First-principles data

At the GGA-PBEsol level, TeMoO6 in P4mm shows an average electron effective mass of 0.36 m_e.
At the r²SCAN level, MgZn3Cd2O6 in Cm shows an average electron effective mass of 0.18 m_e.
According to r2SCAN+D3(BJ), HfTiS4 in C2/c (remark: doubtful) has an average electron effective mass of 0.67 m_e.
According to AM05, NaLiI6O16 in P-4 has an average electron effective mass of 1.03 m_e.